Simulation summary

formula & system & method & remark & result \\
\hline
GeSe (amorphous) & reaction Ge-Se + CH3OH → Ge-OCH3 + H-Se of one molecule with one Ge-Se bond, at one 2.41 Å bond picked for a low transition state and for a low product, with the attacked Ge bonded to 1 Se and 3 Ge, and the leaving Se to 2 Ge at an angle of 113° to the bond, at the transition state & r2SCAN+rVV10 & a learned potential made the glass; the attacked bond doesn't fully break & Bader charge of the attacked Ge 0.74 e; Bader charge of the leaving Se -0.42 e; Bader charge of the molecule's O -1.16 e; Bader charge of the transferred H 0.19 e \\
GeO$_2$ (amorphous) & reaction Ge-O + HCl → Ge-Cl + H-O of one molecule with one Ge-O bond, at one 1.74 Å bond picked as typical, with the attacked Ge bonded to 4 O, and the leaving O to 2 Ge at an angle of 126° to the bond, before the molecule comes & r2SCAN+rVV10 & a learned potential made the glass & Bader charge of the attacked Ge 2.50 e; Bader charge of the leaving O -1.25 e \\